Calculated properties

r2SCAN-L predicts that the tungsten molybdenum chromium carbide W<sub>2</sub>Mo<sub>2</sub>CrC<sub>5</sub> (space group Amm2) has a density of states within about 0.2 eV of the Fermi level of 0.207 states/eV per atom.

DFT-LDA predicts that intermetallic Mg<sub>4</sub>RuCu<sub>3</sub> (space group P4/mmm) has a density of states within about 0.2 eV of the Fermi level of 0.378 states/eV per atom.

r²SCAN predicts that diiron phosphide (Fe<sub>2</sub>P) (space group I4/mcm) has a magnetic moment of 1.07 μB/atom. Experimentally, Fe2P (hexagonal, P-62m) has a saturation moment per atom of 0.98 μB.

PBEsol+DMFT predicts that Cr2N (space group I41/amd) has a largest lasting moment of a d shell in the paramagnet of 0.513 μB, a largest instantaneous moment of a d shell of 2.054 μB and a mass enhancement of the quasiparticles of 1.629.

mBJ gives the lanthanum scandium oxide LaSc<sub>3</sub>O<sub>6</sub> (space group Imm2) (ε<sub>biax</sub> = +1% in the (010) plane) (remark: doubtful) an electron effective mass of 7.00 m_e.

MACE-MPA-0 (machine-learned potential) gives Ir<sub>2</sub>CoMoV<sub>2</sub>Si<sub>3</sub> (space group Amm2) a shear modulus (Hill average) of 97.76 GPa, a Young's modulus (Hill average) of 258.5 GPa, a Poisson's ratio (Hill average) of 0.322, a longitudinal speed of sound in a polycrystal of 6.072 km/s, a transverse speed of sound in a polycrystal of 3.110 km/s and an elastic Debye temperature of 438.4 K.

GGA-PBEsol predicts that In<sub>4</sub>GaN<sub>4</sub>Bi (space group R3m) has a volume of 18.3 Å³/atom.

r²SCAN gives Zn<sub>3</sub>S<sub>2</sub>Se (space group R3m) a hole mass (harmonic mean over directions) of 0.398 m_e.

HSE predicts that the strontium copper gold antimonide Sr<sub>4</sub>CuAuSb<sub>2</sub> (space group P4/mmm) has a calculated smallest direct gap of 0.505 eV and a hole mass (harmonic mean over directions) of 0.093 m_e.

DFT-LDA predicts that the tantalum tungsten sulfide TaW<sub>3</sub>S<sub>8</sub> (space group P-6m2) (in the TaW<sub>3</sub>Se<sub>8</sub> lattice) (remark: doubtful) has a density of states within about 0.4 eV of the Fermi level of 0.195 states/eV per atom.

r²SCAN gives Mn<sub>4</sub>W<sub>2</sub>GeSi (space group P4/mmm) a formation energy of 0.07 eV/atom.

r2SCAN0+SOC gives InScBrI3 (space group P1) (on the lattice of AuScBrI3) a calculated band gap of 2.45 eV.

GGA-PBEsol predicts that hafnia (HfO<sub>2</sub>) (space group P3<sub>1</sub>21) has a density of 4.822 g/cm³, a mean distance to the nearest neighbour of 1.932 Å, a lattice constant a of 6.116 Å, a lattice constant c of 6.713 Å and a mean distance from the Hf site to its 4 nearest neighbours of 1.932 Å. In the lab, HfO2 (phase not stated) shows a density of 10.108 g/cm³ (X-ray diffraction).

AM05 predicts that AgCaTeF (space group P4/nmm) (under uniaxial strain of -1% in the [001] direction) has an electron effective mass of 0.21 m_e.

HSE gives AgInSe2 (space group R3m) a density of states within about 0.4 eV of the Fermi level of 0.081 states/eV per atom.

r²SCAN gives the indium palladium telluride InPd<sub>6</sub>Te (space group P4/mmm) an elastic constant C33 of 194.3 GPa, an elastic constant C44 of 51.56 GPa, a Poisson's ratio (Hill average) of 0.369, a longitudinal speed of sound in a polycrystal of 4.353 km/s, a transverse speed of sound in a polycrystal of 1.981 km/s and an elastic Debye temperature of 262.2 K.

MEAM (force field) predicts that intermetallic Ti<sub>2</sub>Ni<sub>3</sub> (space group Cmcm) (remark: doubtful: it relaxed to a cell whose proportions differ from the given one's by over 8%) has a shear modulus (Hill average) of 49.85 GPa, a Young's modulus (Hill average) of 133.3 GPa, a Poisson's ratio (Hill average) of 0.337, a longitudinal speed of sound in a polycrystal of 5.416 km/s, a transverse speed of sound in a polycrystal of 2.686 km/s and an elastic Debye temperature of 381.1 K.

PET-OMAD-S (machine-learned potential) predicts that the copper silicide Cu<sub>2</sub>Si<sub>3</sub> (space group P-3m1) has an elastic constant C11 of 162.3 GPa, an elastic constant C12 of 109.2 GPa, an elastic constant C13 of 93.58 GPa, an elastic constant C33 of 125.4 GPa and an elastic constant C44 of 18.45 GPa.

r²SCAN gives intermetallic La<sub>6</sub>InGa (space group P-6m2) a calculated band gap of 0.00 eV.

GW (G0W0@r2SCAN) predicts that Sr2MnF6 (space group Cmce) (on the lattice of Sr2CuF6) has a calculated band gap of 6.57 eV.

rev-vdW-DF2 predicts that LiH3O2 (space group C2/m) (+1.5% biaxial strain in the (001) plane, other dimensions held) has a calculated band gap of 4.70 eV.

BEEF-vdW gives intermetallic ScPd<sub>2</sub>Ni (space group P4/mmm) (ferromagnetic (110) planes stacked antiferromagnetically) a magnetic moment of 0.00 μB/atom.

HSE06+D3(BJ) predicts that C<sub>20</sub>H<sub>17</sub>ClN<sub>2</sub>O<sub>4</sub> (space group P1) (under an applied pressure of 3 GPa) (remark: doubtful) has an electron effective mass of 4.98 m_e.

GGA-PBEsol gives GaAlZnLaGe (space group P4mm) a density of states within about 0.4 eV of the Fermi level of 0.445 states/eV per atom.